Computed values

Q: What does RPBE give for the lithium niobium oxide LiNbO<sub>3</sub> (R3c) (structure type LiNbO<sub>3</sub>, equal biaxial tensile strain parallel to (11-20), stress-free along the normal) (remark: not checked against measurements; the structure may change to another form before the highest stress; in r2SCAN an instability sets in before the peak)?
A: The theoretical biaxial strength at the first true-stress peak is 8.51 GPa and the nominal equibiaxial strain at the stress maximum is 11.4 %.

Task: estimate the r²SCAN result for the lithium tantalum oxide LiTaO<sub>3</sub> (R3c) (structure type LiNbO<sub>3</sub>, equal biaxial tensile strain parallel to (11-20), stress-free along the normal) (remark: not checked against measurements; in r2SCAN an instability sets in before the peak).
Answer: theoretical biaxial strength at the first true-stress peak 17.0 GPa, nominal equibiaxial strain at the stress maximum 15.2 % and theoretical strength as a fraction of the biaxial elastic modulus 0.054

Task: estimate the PBEsol result for the cadmium telluride CdTe (F-43m) (isotropic in-plane tensile strain, (110) orientation, out-of-plane lattice spacing optimized) (remark: not checked against measurements; in r2SCAN an instability sets in before the peak).
Answer: theoretical biaxial strength at the first true-stress peak 6.70 GPa and nominal equibiaxial strain at the stress maximum 16 %